Calculated properties

| Compound | System | Functional | Remark | ¹⁷O quadrupolar coupling constant C_Q [MHz] |
|---|---|---|---|---|
| amorphous InGaZnO$_{4}$ | O atom (bonded to 2 In and 1 Ga; 3.87 Å from the defect) at interstitial H (charge +1; as a hydroxyl; nearest metals Ga at 2.4 Å, Ga at 2.5 Å, In at 2.5 Å, In at 2.6 Å and Zn at 3.3 Å) | LAK on r²SCAN geometries | such values missed their lab check; a learned potential made the glass | -3.99 |